Formula	System	Functional	Remark	Result
V_N–H pair near the Al$_{2}$SiO$_{5}$/GaN(0001) heterointerface	distance from interface 1 1.5 Å, within GaN, (0001) Ga-face in contact with Al$_{2}$SiO$_{5}$	DFT (r2SCAN)	one site in one model; a metastable level in HSE06; the passivant doesn't stay bonded at the defect; the same calculation in HSE06 missed its lab check	E(+1/0) − E$_{V}$, with E$_{V}$ of GaN 1.05 eV
N vacancy decorated with 2 F atoms in the interfacial region of Si$_{3}$N$_{4}$ on the polar faces of GaN	distance from interface 1 1.4 Å, within GaN, (0001) Ga-face in contact with Si$_{3}$N$_{4}$	TASK	one site in one model; one charge is only metastable; the defect moves or rebonds away from this site; the same calculation in HSE06 missed its lab check	E(+1/0) − E$_{V}$, with E$_{V}$ of GaN 3.15 eV
gallium vacancy near the interface of SiO$_{2}$ with the two polar faces of GaN	3.9-Å depth in GaN relative to interface 2, (000$\bar{1}$) (N-polar) GaN face adjoining SiO$_{2}$, bonded to 4 N atoms	hybrid DFT (HSE06)	one site in one model; this method missed its lab check	E(0/-1) − E$_{V}$, with E$_{V}$ of GaN 1.31 eV; trap level (0/-1) below E$_{C}$ of GaN 1.90 eV; 0/-1 CTL referenced to the VBM of amorphous SiO$_{2}$ 2.37 eV; energy from the 0/-1 transition level up to the amorphous SiO$_{2}$ CBM 5.10 eV; E(-1/-2) − E$_{V}$, with E$_{V}$ of GaN 1.77 eV; trap level (-1/-2) below E$_{C}$ of GaN 1.44 eV
nitrogen vacancy near the Al$_{2}$O$_{3}$/GaN(0001) interface	distance from interface 2 0.9 Å, within GaN, (000$\bar{1}$) N-face in contact with Al$_{2}$O$_{3}$	hybrid DFT (HSE06)	one site in one model; a lower state of another sort isn't counted; this method missed its lab check	E(+3/+1) − E$_{V}$, with E$_{V}$ of GaN 0.78 eV
oxygen vacancy near the HfO$_{2}$/GaN(0001) interface	amorphous HfO$_{2}$ on GaN(0001) (Ga face), interface no. 1, 0.8 Å from the interface into the HfO$_{2}$	hybrid DFT (HSE06)	one site in one model; a metastable level; includes a wider rearrangement of the stack; a lower structure may be missing; this method missed its lab check	E(+2/+1) − E$_{V}$, with E$_{V}$ of GaN 2.02 eV
an N vacancy near the interface of pseudomorphic Al0.5Ga0.5N on GaN(0001)	4.1 Å into the Al0.5Ga0.5N from interface 2, the N face, (000-1), of GaN against Al0.5Ga0.5N, at a site bonded to 2 Al + 2 Ga	hybrid DFT (HSE06)	one site in one model; this method missed its lab check	E(+3/+1) − E$_{V}$, with E$_{V}$ of GaN 0.37 eV; trap level (+3/+1) below E$_{C}$ of GaN 2.84 eV; E(+3/+1) − E$_{V}$, with E$_{V}$ of Al$_{0.5}$Ga$_{0.5}$N 0.80 eV; trap level (+3/+1) below E$_{C}$ of Al$_{0.5}$Ga$_{0.5}$N 3.35 eV; E(+1/0) − E$_{V}$, with E$_{V}$ of GaN 3.11 eV; trap level (+1/0) below E$_{C}$ of GaN 0.10 eV